Computed values

The B_Si–Mg_Si complex in 4H-SiC (on the quasi-cubic site of Si and the quasi-cubic site of Si, net spin 2 μB at charge -1 and 1 μB at charge -2) was studied in HSE06 (remark: the spin is unsure; such values missed their lab check), where its relaxation energy (charge -1, from the geometry of charge -2) equals 0.31 eV, its Huang Rhys factor (charge -1, from the geometry of charge -2) equals 4.5, its effective phonon energy (charge -1, along the -1/-2 configuration coordinate) equals 59 meV, its relaxation energy (charge -2, from the geometry of charge -1) equals 0.37 eV, its Huang Rhys factor (charge -2, from the geometry of charge -1) equals 4.9 and its effective phonon energy (charge -2, along the -1/-2 configuration coordinate) equals 66 meV.

Within r2SCAN, B on Si's site next to Ge on Si's site in alpha-quartz SiO2 (P3221) (net spin 1 μB at charge -2 and 0 μB at charge -3, in a metastable form at charge -3) (remark: one charge is never the lowest (negative U); the pair isn't bound at some charges; an unsure charge correction; such values missed their lab check) is found to have a relaxation energy (charge -2, from the geometry of charge -3) of 1.85 eV and a relaxation energy (charge -3, from the geometry of charge -2) of 2.14 eV.

N on O's site next to a vacancy of Zn in InGaZnO4 (P2/m) (with its cations ordered, on the O site with 3 In + 1 Zn neighbours at a mean 2.12 Å, and after taking an electron on the O site with 2 Ga + 2 Zn neighbours at a mean 1.99 Å, net spin 0 μB at charge +3 and 1 μB at charge +2) was studied in r2SCAN (remark: it has rearranged away from the named sites; the same atoms are lower as another defect; from an extrapolated curve; such values missed their lab check), where its relaxation energy (charge +2, from the geometry of charge +3) equals 1.30 eV and its Huang Rhys factor (charge +2, from the geometry of charge +3) equals 34.

The H_i–O_i complex in m-HfO2 (net spin 1 μB at charge -2 and 0 μB at charge -3, in a metastable form at charge -2) was studied in DD-r2SCAN (remark: one charge is never the lowest (negative U); the pair isn't bound at some charges; such values missed their lab check), where its relaxation energy (charge -2, from the geometry of charge -3) equals 1.64 eV, its Huang Rhys factor (charge -2, from the geometry of charge -3) equals 40, its effective phonon energy (charge -2, along the -2/-3 configuration coordinate) equals 37 meV, its relaxation energy (charge -3, from the geometry of charge -2) equals 2.11 eV, its Huang Rhys factor (charge -3, from the geometry of charge -2) equals 48 and its effective phonon energy (charge -3, along the -2/-3 configuration coordinate) equals 41 meV.

Within DD-r2SCAN, As_O in monoclinic ZrO2 (P21/c) (on the O site with 3 Zr neighbours at a mean 2.09 Å, net spin 1 μB at charge +2 and 0 μB at charge +1) (remark: it has rearranged away from the named sites; one charge is never the lowest (negative U); such values missed their lab check) is found to have a relaxation energy (charge +2, from the geometry of charge +1) of 1.10 eV, a Huang Rhys factor (charge +2, from the geometry of charge +1) of 26, an effective phonon energy (charge +2, along the +2/+1 configuration coordinate) of 36 meV, a relaxation energy (charge +1, from the geometry of charge +2) of 0.93 eV, a Huang Rhys factor (charge +1, from the geometry of charge +2) of 29 and an effective phonon energy (charge +1, along the +2/+1 configuration coordinate) of 25 meV.

Within r2SCAN, the Ca_Ga–Si_Ga complex in GaN (net spin 1 μB at charge +1 and 0 μB at charge 0) (remark: one charge would lose its carrier to a band; from an extrapolated curve; such values missed their lab check) is found to have a relaxation energy (charge +1, from the geometry of charge 0) of 0.20 eV and a Huang Rhys factor (charge +1, from the geometry of charge 0) of 4.6.

N on O's site in α-Al2O3 (R-3c) (net spin 0 μB at charge +1 and 1 μB at charge 0) was studied in HSE06 (remark: the spin is unsure; a lower electronic state was found; such values missed their lab check), where its relaxation energy (charge +1, from the geometry of charge 0) equals 1.86 eV and its relaxation energy (charge 0, from the geometry of charge +1) equals 5.08 eV.

Within HISS, a vacancy of As next to interstitial H in zinc-blende GaAs (F-43m) (net spin 1 μB at charge -1 and 0 μB at charge -2) (remark: one charge is never the lowest (negative U); the same atoms are lower as another defect; from an extrapolated curve; such values missed their lab check) is found to have a relaxation energy (charge -1, from the geometry of charge -2) of 0.62 eV.

C on Al's site in wurtzite AlN (P63mc) (net spin 0 μB at charge +1 and 1 μB at charge 0) was studied in HSE06 (remark: from an extrapolated curve; such values missed their lab check), where its relaxation energy (charge 0, from the geometry of charge +1) equals 2.49 eV.